Calculated properties

[r2SCAN meta-GGA] GaFe4W3 (space group #47): density = 13.02 g/cm³, mean distance to the nearest neighbour = 2.582 Å, lattice constant a = 3.040 Å, lattice constant b = 4.231 Å, lattice constant c = 8.373 Å, mean distance from W to its 8 nearest neighbours = 2.598 Å
[r2SCAN+D3(BJ)-ATM] V16SiC4 (space group #12), neutral Vac_V center (site 2 of 6), 42-atom supercell, referenced to the pure elements: formation energy = 4.6 eV
[DFT (PBEsol)] ordered AgGaS0.5Te1.5 (space group #5): bulk modulus = 53 GPa
[DFT-LDA] VCsS2 (space group #15): net magnetic moment = 0.1 μB/atom
[SevenNet-0 (machine-learned potential)] In2CuSe3Cl (space group #1), neutral V_In center (site 2 of 2), 35-atom supercell, referenced to the pure elements: formation energy = 2.2 eV
[r2SCAN+rVV10+SOC] argentic fluoride (space group #60), (010) surface plane, film 5.3 angstroms in thickness (remark: doubtful: it includes the strain energy of another functional's geometry): surface energy = 0.8 J/m2
[HSE06 hybrid DFT] Zn2Mg2Sr (space group #139): density of states within about 0.4 eV of the Fermi level = 0.506 states/eV per atom
[HSE06 hybrid DFT] Al8IrHf2 (space group #123): volume = 17 Å³/atom
[SG4] K3Na3BiSb (space group Cm) (remark: doubtful: it includes the strain energy of another functional's geometry): energy of mixing from K3Na3Bi2 and K3Na3Sb2 in the P3m1 structure = 0.878 meV/atom
[rMS-RPBEl] Ru3VSi2 (space group #123) (remark: doubtful): net magnetic moment = 0.2 μB/atom
[DFT-LDA] InCuPdRh (space group #216), neutral Rh_Cu center, 32 atoms/cell: density of states within about 0.4 eV of the Fermi level = 0.530 states/eV per atom
[EAM (force field)] Al10Co4TiTa (space group #12): elastic Debye temperature = 397.4 K
[DFT (PBEsol)] Sc4Mn4PbSi3 (space group I4mm): formation energy = -0.5 eV/atom
[DFT (PBEsol)] Pd3In (space group Pm-3m), Cu substituting for In, 12.5% Cu: density of states within about 0.4 eV of the Fermi level = 0.818 states/eV per atom
[HSE06 hybrid DFT] BiZr (space group #198): density of states within about 0.4 eV of the Fermi level = 0.387 states/eV per atom
[r2SCAN meta-GGA] Pd14TiMg (space group #123), neutral Mg_Pd center (site 2 of 5), 32-atom supercell, referenced to the pure elements: formation energy = -1.9 eV